Hf3MoSe6 (R-3); SevenNet-l3i5 (machine-learned potential); enthalpy of formation: -1.1 eV atom⁻¹
Mg3Zn2Se2Te3 (Imm2); vdW-DF-C09; enthalpy of formation: -0.7 eV atom⁻¹